First-principles data

CdGaSbTe (R3m, No. 160), +2.25% equibiaxial strain in (0001); HSE; theoretical band gap 0.32 eV